Within DFT-HSE06, the point defect Ni(Hf) in baddeleyite-type hafnium dioxide (charge +2, spin 1, about C1 symmetry, nucleus: Hf with 7 O at 2.01 to 2.28 Å, 4.04 Å from the atom with the most spin) (remark: hardly checked against measurements for such a metal; a lower, rearranged state exists; the isotropic part lacks core polarization) is found to have a hafnium-177 hyperfine interaction tensor eigenvalue closest to zero of -9.61 MHz, a ¹⁷⁷Hf A-tensor eigenvalue of intermediate magnitude of -10.3 MHz and a principal component of A(¹⁷⁷Hf) with the largest absolute value of -10.9 MHz.